Computed values

formula & space group & system & method & result \\
\hline
FeCo₄Pt₆Cu & Pmm2, orthorhombic & - & SevenNet-l3i5 (machine-learned potential) & lowest optical phonon at the zone centre (negative if imaginary) -27.48 cm⁻¹ \\
Al4As3Sb & R3m & +1% uniaxial strain along [0001] & N12 & hole mass (harmonic mean over directions) 0.256 m_e; energy relative to the unstrained cell 0.872 meV/atom; uniaxial stress, positive in tension 1.221 GPa \\